First-principles data

formula  space group  case  method  remark  result
a-As₂Se₃  -  one He atom, at the saddle point of the hop through one cell's limiting aperture, centered 2.32 Å from the closest atom of the undeformed glass, nearest contact He–As 2.68 Å  r²SCAN+rVV10  a learned potential made the glass  He Bader charge -0.04 e; Δr_max of the host atoms 0.46 angstrom; E_strain (glass) 0.15 eV
Ge(100)-(2×1), with one SH and one H on each dimer, and every SH on the same side of the row  -  band of the torsion of CH3 bonded to N (mixed with the skeletal bend at Hf bonded to three N and S; 2 modes per cell) at the reacting site after the step S-H* + Hf(NMe2)4 → S-Hf(NMe2)3* + HNMe2, 1.3 nm² cell  DFT-PBEsol  the product may have lower forms  intensity-weighted harmonic frequency ΣI_iω_i/ΣI_i 295 cm-1
decomposition of surface-bound CF₃C(O)O to surface-bound CF₂C(O)O and F on Ir(111) already carrying 7.8 F adatoms per nm²  -  periodic surface cell of 1.03 square nanometres  rev-vdW-DF2  -  carbon-fluorine distance in the activated complex (bond being broken) 2.18 angstrom; ν‡ (magnitude of the imaginary frequency, fixed slab) 85 cm-1; q_Bader(ads) at the TS -0.59 e; zero-point energy contribution to the forward activation barrier -0.06 eV
bare NiSi(010), in the setting Pnma, whose b is the shortest axis  -  C atom (bonded to 3 H and Al; one of 2 alike) of intact adsorbed AlHMe2, coverage 0.89 per nm²  RPBE ΔSCF on r²SCAN+rVV10 geometries  not checked against measurements; the thin slab distorts; the surface is metastable, as it has a lower form; partly dissociated, with a bond stretched by over 18%; at best metastable, as a reacted form is lower  core-level C 1s binding-energy shift (relative to C bonded to 3 H and Al in gaseous AlHMe2, after adding the adsorbate-free surface's work function) -1.83 eV
non-crystalline Si₃N₄ with surface concentrations [NH₂] = 4.3 nm⁻² and [NH] = 4.3 nm⁻²  -  etch step (*N)2SiF2 + HF(g) + HF(g) → (*N)SiF3 + *NH + HF(g) (HF breaking the Si-N back bond, with a second HF as the proton's relay; once the site has reacted with 1 HF), reacting Si: initial d(Si-F) = 1.59, 1.60 Å, d(Si-N) = 1.71, 1.73 Å, 1.71 Å bond broken, 1.16 nm² supercell  RPBE//r²SCAN+rVV10  not checked against measurements; its edge-sharing tetrahedra may be unusually reactive; one patch of a glass that a learned potential made; one site of one small amorphous model; the surface is metastable, as it has a lower form  ΣE(isolated products) − ΣE(isolated reactants) -0.65 eV; reaction energy before product desorption (relative to isolated reactants) -0.77 eV
adsorbed TiI₄ reacting with adsorbed H to give adsorbed TiI₃ plus adsorbed HI on the Al-terminated (110) surface of Al₃Ti precovered with 17.1 H per nm²  -  periodic surface cell of 1.4 square nanometres  rev-vdW-DF2  this method missed its lab check on clean surfaces' barriers; the surface itself rearranges; the layer rearranges into a higher form than its reference, and a lower one may exist; an adsorbed state may be short-lived; it may split as it lands; close to its periodic image, so may depend on the cell's size; the search may have missed a lower arrangement of the layer  activation energy relative to the separately adsorbed reactants 1.41 eV
hexagonal La₂O₃  -  Y–Sr defect pair (Y_La–Sr_La), charge 0, spin 1/2, about C1 symmetry, nucleus: O with 1 Y at 2.24 Å, 1 Sr at 2.45 Å, 2 La at 2.45 to 2.68 Å and 1 O at 2.49 Å, 2.49 Å from the atom with the most spin  DFT-HSE06  a lower, rearranged state exists  p-orbital spin population in the atom's PAW sphere 0.328 electrons
amorphous oxide of In and Ga in the atomic ratio 1:1  -  O atom (bonded to 2 In and 1 Ga; 3.25 Å from the defect) at interstitial H (charge +1; as a hydroxyl; nearest metals Ga at 2.5 Å, In at 2.6 Å, In at 2.9 Å, Ga at 3.1 Å and Ga at 3.2 Å)  DFT-r2SCAN  not checked against measurements; a learned potential made the glass; without the cell's charged background, about 0.2 eV higher per unit of positive charge; with the core hole its sign may differ  O 1s binding energy shift in the initial-state approximation, relative to the O mean in the pristine film 0.29 eV; O 1s binding energy shift in the initial-state approximation, relative to the same atom without the defect 0.01 eV
gaseous Si(NH2)(OMe)  -  name: amido(methoxo)silicon  G0W0@ωB97X-D3(BJ)//ωB97X-D3(BJ)  -  EB of occupied level 7 (numbered from the HOMO, degenerate levels grouped) 17.1 eV; EB of occupied level 8 (numbered from the HOMO, degenerate levels grouped) 17.7 eV
amorphous Ga-Zn oxide (Ga:Zn = 1:1)  -  O atom (bonded to 2 Ga and 1 Zn at 1.84 to 1.94 Å), defect-free, quenched sample 7  HSE06 on r²SCAN geometries  such values missed their lab check; a learned potential made the glass  ¹⁷O quadrupolar coupling constant C_Q 4.29 MHz
diffusion of the interstitial F along the coincidence interface of C54 TiSi2(001) with Si-terminated 3C-SiC(111)  -  surface unit cell ratio 3:7, rotation angle 10.7°, SiC strain 1.6% and 1%, axis convention a < b < c  DFT-PBEsol  the same calculation in r2SCAN missed its lab check; an idealized interface; some host atoms leave their sites in the lowest form  E_seg relative to the same defect in bulk TiSi₂ (negative = bound) -1.82 eV
α-quartz SiO₂(0001) bearing 9.7 nm⁻² geminal silanols, OH-to-F exchanged at 6.3 nm⁻²  -  one impact of a neutral 50 eV Ar atom, normal incidence, impact line 0.42 Å from a top F atom and 1.70 Å from a H atom 0.1 Å below the top, slab at 0 K  r²SCAN molecular dynamics  one trajectory, not a mean  max. Ar depth relative to the highest host atom (positive below, negative above) 1.09 angstrom; distance of closest approach between the projectile and any F atom 1.37 angstrom; distance of closest approach between the projectile and any H atom 1.78 angstrom; distance of closest approach between the projectile and any O atom 1.97 angstrom; distance of closest approach between the projectile and any Si atom 2.35 angstrom
gas-phase dissociative electron attachment e⁻ + NiH(dmamp) → NiH⁻ + dmamp  -  dmamp: 1-dimethylamino-2-methyl-2-propoxo  r²SCAN-D4//ωB97X-D3(BJ)  not checked against measurements; a ground state's spin is unsure  thermodynamic energy threshold E_thr at 0 K 3.13 eV
amorphous oxide of In and Ga in the atomic ratio 2:1  -  Ga atom (neighbours O at 1.84, 1.88, 1.98 and 2.04 Å; H at 1.77 Å; nearest metal In at 3.30 Å; 1.77 Å from the defect) at an O vacancy holding one H (charge +1; as H on metal; the missing O was bonded to 1 In and 2 Ga; nearest metals Ga at 1.8 Å, Ga at 2.0 Å, In at 2.6 Å, In at 3.3 Å and In at 3.3 Å)  HSE06 ΔSCF on r²SCAN geometries  not checked against measurements; a learned potential made the glass; without the cell's charged background, about 0.2 eV higher per unit of positive charge  XPS chemical shift ΔEb of the Ga 2p level relative to its mean in the defect-free film 0.34 eV
orthorhombic SrBi₂Ta₂O₉  Cmc2₁  Mo-for-Ta substitution (Mo_Ta)  DFT-HSE06  -  PL FWHM (300 K, hole capture, initial charge 0) 0.71 eV
amorphous oxide of In and Zn in the atomic ratio 1:1  -  In atom (with a share of the trapped electrons; neighbours O at 2.19, 2.23, 2.25, 2.36 and 2.62 Å; nearest metal Zn at 2.95 Å; 1.92 Å from the defect) at an O vacancy (charge 0; the missing O was bonded to 1 In and 3 Zn; nearest metals In at 1.9 Å, Zn at 2.0 Å, Zn at 2.3 Å, Zn at 2.4 Å and In at 2.9 Å)  LAK ΔSCF on r²SCAN geometries  not checked against measurements; a learned potential made the glass; it may ionize in a larger cell  XPS chemical shift ΔEb of the In 3d level relative to its mean in the defect-free film -0.48 eV